Task: estimate the transition-state theory on rev-vdW-DF2//r²SCAN+rVV10 result for the reaction H* + H* → H2(g) (recombinative desorption) with one atom from each of two neighbouring top atoms that aren't dimerised (GeH-H and GeH-H) on hydrogen-covered germanium (001)-2×1 surface with its in-plane lattice parameter changed by −3.0% (2.41 nm² surface cell) (remark: r2SCAN+rVV10 missed its lab check on barriers; a lower path may exist).
Answer: log10 of the rate constant of crossing the barrier in s⁻¹ (300 °C) -0.7, log10 of the rate constant of crossing the barrier in s⁻¹ (400 °C) 1.7 and log10 of the rate constant of crossing the barrier in s⁻¹ (500 °C) 3.6

Task: estimate the transition-state theory on HSE06-D3(BJ)//r²SCAN+rVV10 with a CCSD(T) cluster correction result for the reaction SnCl2(g) + H* → SnHCl2* (insertion in a surface bond) at a surface Si atom on H-covered Si(001)-2×1 (2.36 nm² cell) (remark: not checked against measurements).
Answer: log10 of the rate constant of crossing the barrier in s⁻¹ (from the adsorbed state, 800 °C) 5.5 and log10 of the rate constant of crossing the barrier in s⁻¹ (from the adsorbed state, 1000 °C) 6.7

Task: estimate the transition-state theory on ωB97M-V//r²SCAN+rVV10 result for the reaction O-H* + SiMe3(OEt) → O-SiMe3* + EtOH (first ligand exchange) on α-cristobalite SiO₂(101) with single silanols (one OH per surface Si) at 4.9 per nm² (1.63 nm² surface cell) (remark: r2SCAN+rVV10 missed its lab check on barriers).
Answer: log10 of the rate constant of crossing the barrier in s⁻¹ (from the adsorbed state, 100 °C) -5.8, log10 of the rate constant of crossing the barrier in s⁻¹ (from the adsorbed state, 200 °C) -2.2, log10 of the rate constant of crossing the barrier in s⁻¹ (from the adsorbed state, 300 °C) 0.2 and log10 of the rate constant of crossing the barrier in s⁻¹ (from the adsorbed state, 400 °C) 1.8

Q: What does transition-state theory on rev-vdW-DF2//r²SCAN+rVV10 give for the reaction CH3* → CH2* + H* (decomposition of an adsorbed fragment; the group's H moves to a surface C atom that is two bonds from its site) at two neighbouring atoms of a step's edge (C-CH3 and bare C) on otherwise H-covered 4H-SiC(0001) with bilayer steps (2.62 nm² cell) (remark: r2SCAN+rVV10 missed its lab check on barriers)?
A: The log10 of the rate constant of crossing the barrier in s⁻¹ (1100 °C) is 8.8, the log10 of the rate constant of crossing the barrier in s⁻¹ (1350 °C) is 9.4 and the log10 of the rate constant of crossing the barrier in s⁻¹ (1600 °C) is 9.9.

Task: estimate the transition-state theory on RPBE//r²SCAN+rVV10 result for the ligand transfer F* + AlCl(CH3)2 → Cl* + AlF(CH3)2, which hands Cl to the added Hf atom (originally bonded to 6 F) on HfF4(100) with one added HfF4 unit (1.52 nm² cell) (remark: r2SCAN+rVV10 missed its lab check on barriers; a barrierless path may exist; a higher saddle may lie on the way; a lower path may exist; the products lie above the transition state).
Answer: log10 of the rate constant of crossing the barrier in s⁻¹ (from the adsorbed state, 150 °C) 6.7, log10 of the rate constant of crossing the barrier in s⁻¹ (from the adsorbed state, 250 °C) 7.8 and log10 of the rate constant of crossing the barrier in s⁻¹ (from the adsorbed state, 350 °C) 8.6

Q: What does transition-state theory on rev-vdW-DF2//r²SCAN+rVV10 give for the reaction H* + H* → H2(g) (recombinative desorption) at two neighbouring top atoms (Ge-H and Ge-H) on H-covered Si(111) (1.15 nm² cell) (remark: r2SCAN+rVV10 missed its lab check on barriers)?
A: The log10 of the rate constant of crossing the barrier in s⁻¹ (400 °C) is 2.5, the log10 of the rate constant of crossing the barrier in s⁻¹ (600 °C) is 5.1, the log10 of the rate constant of crossing the barrier in s⁻¹ (800 °C) is 6.8 and the log10 of the rate constant of crossing the barrier in s⁻¹ (1000 °C) is 8.0.

Task: estimate the transition-state theory on r²SCAN+rVV10 result for the reaction Cl* + H* → HCl(g) (recombinative desorption) at neighbouring atoms of two dimers in one row (Si-Cl and Si-H) on Si(001)-(2×1) with H on the surrounding sites and one subsurface Sn atom right under the reaction site (2.36 nm² surface cell) (remark: this method missed its lab check on barriers; a lower path may exist; the products lie above the transition state).
Answer: log10 of the rate constant of crossing the barrier in s⁻¹ (400 °C) -8.0, log10 of the rate constant of crossing the barrier in s⁻¹ (600 °C) -2.9, log10 of the rate constant of crossing the barrier in s⁻¹ (800 °C) 0.3 and log10 of the rate constant of crossing the barrier in s⁻¹ (1000 °C) 2.4

Task: estimate the transition-state theory on rev-vdW-DF2//r²SCAN+rVV10 result for the reaction O-TiCl3* + H2O → O-TiCl2(OH)* + HCl (co-reactant's ligand exchange; following O-H* + TiCl4 → O-TiCl3* + HCl; the grafted Ti is bonded to one O and one OH of the surface) on amorphous InGaZnO₄ with 6.9×10¹⁴ OH/cm² (1.16 nm² surface cell) (remark: r2SCAN+rVV10 missed its lab check on barriers; one patch of a glass that a learned potential made; the products lie above the transition state).
Answer: log10 of the rate constant of crossing the barrier in s⁻¹ (from the adsorbed state, 300 °C) 7.9 and log10 of the rate constant of crossing the barrier in s⁻¹ (from the adsorbed state, 400 °C) 8.7

Task: estimate the transition-state theory on ωB97M-V//r²SCAN+rVV10 result for the reaction CH3* → CH2* + H* (decomposition of an adsorbed fragment; the group's H moves to a surface N atom that is three or more bonds from its site, and its C atom bonds to a surface Ga atom that is two bonds from its site) at two bonded surface atoms (Ga-CH3 and N-H) on otherwise unpassivated GaN(10-10) surface (1.32 nm² surface cell) (remark: r2SCAN+rVV10 missed its lab check on barriers).
Answer: log10 of the rate constant of crossing the barrier in s⁻¹ (700 °C) -0.1, log10 of the rate constant of crossing the barrier in s⁻¹ (900 °C) 2.1 and log10 of the rate constant of crossing the barrier in s⁻¹ (1100 °C) 3.6

Task: estimate the transition-state theory on HSE06-D3(BJ)//r²SCAN+rVV10 result for the reaction Si2H6(g) → Si2H5* + H* (dissociative adsorption) at the two atoms of one dimer (bare Si and bare Si) on clean Si(001)-(2×1) with one subsurface Sb atom just below the reaction site (2.36 nm² surface cell) (remark: r2SCAN+rVV10 missed its lab check on barriers; its electronic state is in doubt).
Answer: log10 of the rate constant of crossing the barrier in s⁻¹ (from the adsorbed state, 800 °C) 10.2 and log10 of the rate constant of crossing the barrier in s⁻¹ (from the adsorbed state, 1000 °C) 10.5

Task: estimate the transition-state theory on r²SCAN+rVV10 result for the etch step *AlCl2 + *Cl → AlCl3(g) (the Al is an adatom, and takes Cl from the terrace) on NiAl(110) bearing 4.3 Cl per nm² on the terrace (0.92 nm² surface cell) (remark: not checked against measurements; the products lie above the transition state).
Answer: log10 of the rate constant of crossing the barrier in s⁻¹ (25 °C) 6.7, log10 of the rate constant of crossing the barrier in s⁻¹ (250 °C) 9.3 and log10 of the rate constant of crossing the barrier in s⁻¹ (600 °C) 10.6

Task: estimate the transition-state theory on RPBE//r²SCAN+rVV10 result for the reaction Ru(dmbd)(CO)3 → Ru(dmbd)(CO)2* + CO* (dissociative adsorption; dmbd = 2,3-dimethylbutadiene) on pristine Ru(0001) surface (1.01 nm² surface cell) (remark: r2SCAN+rVV10 missed its lab check on barriers; a lower path may exist).
Answer: log10 of the rate constant of crossing the barrier in s⁻¹ (from the adsorbed state, 100 °C) 11.8 and log10 of the rate constant of crossing the barrier in s⁻¹ (from the adsorbed state, 200 °C) 12.1

Q: What does transition-state theory on RPBE//r²SCAN+rVV10 give for the reaction Cl* + SiMe3* → SiMe3Cl (ligand's removal by a reducing agent's fragment; following SiMe3Cl → SiMe3* + Cl*; the grafted Si is bonded to one Pt of the surface) on pristine Pt(111) surface (1.07 nm² surface cell) (remark: not checked against measurements; its electronic state is in doubt)?
A: The log10 of the rate constant of crossing the barrier in s⁻¹ (100 °C) is -1.8, the log10 of the rate constant of crossing the barrier in s⁻¹ (200 °C) is 1.2, the log10 of the rate constant of crossing the barrier in s⁻¹ (300 °C) is 3.2 and the log10 of the rate constant of crossing the barrier in s⁻¹ (400 °C) is 4.6.

Task: estimate the transition-state theory on HSE06-D3(BJ)//r²SCAN+rVV10 result for the reaction Hf(NMe2)4 → Hf(NMe2)3* + NMe2* (dissociative adsorption) on AlN(10-10) clean surface (0.93 nm² surface cell) (remark: r2SCAN+rVV10 missed its lab check on barriers; a barrierless path may exist; a higher saddle may lie on the way; a lower path may exist; crowded by its periodic images; the saddle covers only a later part of the step).
Answer: log10 of the rate constant of crossing the barrier in s⁻¹ (from the start of the path, 100 °C) 9.2, log10 of the rate constant of crossing the barrier in s⁻¹ (from the start of the path, 200 °C) 10.0, log10 of the rate constant of crossing the barrier in s⁻¹ (from the start of the path, 300 °C) 10.5 and log10 of the rate constant of crossing the barrier in s⁻¹ (from the start of the path, 400 °C) 10.9

Task: estimate the transition-state theory on HSE06-D3(BJ)//r²SCAN+rVV10 result for the reaction O-H* + HfCl4 → O-HfCl3* + HCl (first ligand exchange) on hydroxylated (001) surface of anatase TiO₂, bearing 4.7 terminal OH groups per square nanometre (1.28 nm² surface cell) (remark: r2SCAN+rVV10 missed its lab check on barriers; a lower path may exist).
Answer: log10 of the rate constant of crossing the barrier in s⁻¹ (from the adsorbed state, 100 °C) 4.5, log10 of the rate constant of crossing the barrier in s⁻¹ (from the adsorbed state, 200 °C) 6.3, log10 of the rate constant of crossing the barrier in s⁻¹ (from the adsorbed state, 300 °C) 7.4 and log10 of the rate constant of crossing the barrier in s⁻¹ (from the adsorbed state, 400 °C) 8.2

Task: estimate the transition-state theory on RPBE//r²SCAN+rVV10 result for the reaction ZrCl4 → ZrCl3* + Cl* (dissociative adsorption) on monoclinic-phase HfO₂(-111) with no adsorbates (1.31 nm² surface cell) (remark: r2SCAN+rVV10 missed its lab check on barriers).
Answer: log10 of the rate constant of crossing the barrier in s⁻¹ (from the adsorbed state, 100 °C) 6.0, log10 of the rate constant of crossing the barrier in s⁻¹ (from the adsorbed state, 200 °C) 7.4, log10 of the rate constant of crossing the barrier in s⁻¹ (from the adsorbed state, 300 °C) 8.4 and log10 of the rate constant of crossing the barrier in s⁻¹ (from the adsorbed state, 400 °C) 9.0